With transition-state theory on r2SCAN+rVV10, we obtain for the reaction Mo(CO)6 → Mo(CO)5* + CO* at a full inhibitor layer of 1,2,4-triazole (bound by triazole → C2H3N3*; 2.7 per nm²), less one molecule per cell, on bare tungsten(110) (surface cell area 1.48 nm², p = 10 Pa) (remark: not checked against measurements; an unconfirmed saddle; with estimated vibrations) an Arrhenius activation energy for reaction from the adsorbed state (250 °C) of 0.70 eV, a log10 of the frequency factor for reaction of the adsorbed molecule in s⁻¹ at 250 °C of 13.1, a log10 of the rate constant from the adsorbed state in s⁻¹ at 250 °C of 6.3, a log10 of the reverse rate constant in s⁻¹ at 250 °C of 11.8 and a log10 of the site-normalized forward reaction rate in s⁻¹ at 250 °C, treating the reaction as irreversible of 4.1. Calculations on the reaction MoO2Cl* + H2 → (MoO2Cl·H2)* (with its H-H bond parted) on TiN(111), with a full layer of O in the places of the next N, and H on one O in three, carrying the product of O-H* + MoO2Cl2 → O-MoO2Cl* + HCl (surface cell area 0.93 nm², p = 10 Pa) with transition-state theory on rev-vdW-DF2//r2SCAN+rVV10 (remark: not checked against measurements; includes a surface proton's move; other bonds change too; with estimated vibrations) yield a log10 of the rate constant from the adsorbed state in s⁻¹ at 250 °C of -7.2. With RPBE-D3//r2SCAN+rVV10, we obtain for InCl3 adsorbed on a free monolayer of MoS2 (coverage 0.72 per nm², intact) (remark: not checked against measurements; counts from the monomer, though the vapour can be largely dimers) an electronic adsorption energy ΔE_ads, exothermic negative of -0.81 eV. Calculations on an In atom (with a share of the trapped electrons; neighbours O at 2.14, 2.22 and 2.39 Å; nearest metal Ga at 3.22 Å; 4.11 Å from the defect) at interstitial H (charge -1; as a hydroxyl; nearest metals Ga at 2.3 Å, Ga at 2.5 Å, In at 2.7 Å, In at 2.9 Å and Ga at 2.9 Å) in amorphous InGaZnO4 quenched at 3 K/ps with r2SCAN ΔSCF (remark: not checked against measurements; a learned potential made the glass; it may ionize in a larger cell; metals trap two of the electrons, and in HSE06 such forms are almost never as stable as charge +1; includes a lasting rearrangement of the glass; without the cell's charged background, about 0.2 eV higher per unit of positive charge) yield a core-electron binding energy shift ΔCEBE of In 3d from the In mean in the defect-free film of -0.98 eV.